bare Cu(111), reaction RuCpEt(CO)2 → C9H9O2Ru* + H* (by C-H scission; RuCpEt(CO)2 = dicarbonyl(cyclopentadienyl)(ethyl)ruthenium), 0.88 nm² cell; r2SCAN+rVV10; net Bader charge of the reacting Cu atom at the TS: 0.17 e; net Bader charge of the reacting C atom at the TS: -0.27 e; net Bader charge of the reacting H atom at the TS: -0.07 e
Cu2O(100) with 5.6 bridging OH per nm² (a model of copper's native oxide), reaction Ru(EtCp)2 → C14H17Ru* + H* (by C-H scission, and then H2O leaves to the gas; Ru(EtCp)2 = bis(ethylcyclopentadienyl)ruthenium) at a full inhibitor layer of bis(dimethylamino)dimethylsilane (bound by SiMe2(NMe2)2 + H* → SiC4H12N* + C2H7N; 1.4 per nm²), less one molecule per cell,, 1.43 nm² cell; r2SCAN+rVV10; net Bader charge of the reacting Cu atom at the TS: 0.55 e; net Bader charge of the reacting O atom at the TS: -1.17 e; net Bader charge of the reacting C atom at the TS: -0.44 e; net Bader charge of the reacting H atom at the TS: 0.41 e